Simulation summary

Calculations on K₂CuV₂O₇ (space group P4̄2₁m, no. 113) with PBE+U yield a volume per atom of 17.7 Å³/atom.